Simulation summary

crystal & space group & system & functional & remark & result & observed \\
\hline
CuAlSe₂ & R3m, rhombohedral & Pb incorporated on the Al sublattice (Pb_Al), 1 out of 7 & HSE06 hybrid DFT & - & density of electronic states g(E) within roughly 0.4 eV on either side of the Fermi level 0.155 states/eV per atom & - \\
Mg₂SiGePAs₃ & P1, triclinic & - & MGGAC & - & calculated band gap 2.05 eV & - \\
Sc₄CoPd₂Zn & R3̄m, rhombohedral & (101̄0) facet, 4.0-Å-thick slab & HSE06 hybrid DFT & doubtful: it includes the strain energy of another functional's geometry & surface formation energy 1.48 J m-2 & - \\
AlP & P4₂/mnm, tetragonal & (0 0 1) facet, 11.7-Å-thick slab & HISS & - & calculated band gap 2.90 eV & bulk AlP (zincblende, F-43m): band gap 2.52 eV (300 K, indirect) \\
La2Ni4InGa3 & P-4m2 & neutral La-on-Ga antisite (4-fold site), 30-atom cell & DFT (PBEsol) & - & density of electronic states g(E) within roughly 0.4 eV on either side of the Fermi level 0.743 states/eV per atom & - \\
MgCo₆P₄ & P6̄m2, hexagonal & - & HSE06 hybrid DFT & - & density of electronic states g(E) within roughly 0.4 eV on either side of the Fermi level 0.382 states/eV per atom & - \\
V₁₂As₃P & Fm3̄, cubic & - & mBEEF & - & density of electronic states g(E) within roughly 0.4 eV on either side of the Fermi level 0.703 states/eV per atom & - \\
MoAs₂ & P2₁, monoclinic & - & r2SCAN meta-GGA & - & density of electronic states g(E) within roughly 0.4 eV on either side of the Fermi level 0.226 states/eV per atom & - \\
LiCdBO₃ & P1̄, triclinic & - & HSE06 hybrid DFT & - & lattice constant a 5.195 Å; unit-cell parameter b 5.237 Å; lattice parameter c 6.176 Å; D_calc 4.449 g cm⁻³; mean nearest-neighbour distance 1.598 Å; min. internuclear distance 1.370 Å & density 4.5 g/cm³ (α, triclinic) \\
Ti₂Si₂MoC₅ & R3m, rhombohedral & neutral Ti antisite on the Si site (Ti_Si) (site 2 of 2), 40-atom simulation cell & r2SCAN meta-GGA & - & average outward displacement of the defect's nearest neighbors 0.110 Å; maximum host-atom displacement 0.135 Å & - \\
Cd6TeS4Se & Cm & - & r2SCAN meta-GGA & - & mean bond length at the S site for 4-fold coordination 2.570 Å; mean bond length at the Te site for 4-fold coordination 2.780 Å & - \\
TiF & R3̄m, rhombohedral & atomically thin sheet, 1 layer thick & r2SCAN+D3(BJ) & - & density of electronic states g(E) within roughly 0.2 eV on either side of the Fermi level 0.326 states/eV per atom & - \\
CrB-type ScSi & - & Ir incorporated on the Si sublattice (Ir_Si), 1 out of 14 & r2SCAN meta-GGA & - & density of electronic states g(E) within roughly 0.4 eV on either side of the Fermi level 0.545 states/eV per atom & - \\
Pt₇Ag₅ & P2/m, monoclinic & (1 0 0) facet, 17.8-Å-thick slab & r2SCAN meta-GGA & - & surface formation energy 1.70 J m-2 & - \\
Sc6MnAs2 & - & (10-10) film, about 12 Å thick (on the ordered crystal's own axes), with La for the outermost Sc & r2SCAN meta-GGA & - & density of electronic states g(E) within roughly 0.2 eV on either side of the Fermi level 0.533 states/eV per atom; DOS spin polarization near EF 20.19 %; maximum local spin moment 2.706 μ_B & - \\
Pb₆S₅Te & P2/m, monoclinic & (1 1 0) facet, 11.0-Å-thick slab & r2SCAN meta-GGA & - & surface formation energy 0.36 J m-2 & - \\